Simulation summary

At the HSE03 level, HfTaNb2Ni4Si8 in I4mm (remark: doubtful: it includes the strain energy of another functional's geometry) shows a formation energy referenced to the P4mm phases of HfNbNi2Si4 and TaNbNi2Si4 of 2.208 meV atom⁻¹.